{"compound": "(0001)-oriented wurtzite-phase ZnO, surface-hydroxylated to 5.6 bridging OH groups/nm²", "system": "surface O atom (bonded to 2 H and Zn; donating an H bond to O; 0.6 Å above the adsorbate-free surface's top heavy atom) beside intact adsorbed CO, coverage = 0.92/nm2", "method": "r2SCAN+rVV10", "remark": "the slab has an unscreened polarization field; a bond of the surface opens", "d_min(O–H) [angstrom]": 0.96, "max. O-H bond distance [angstrom]": 1.03, "interatomic distance between bonded O and Zn atoms [angstrom]": 2.07, "r(H···O) as hydrogen-bond donor [angstrom]": 1.53}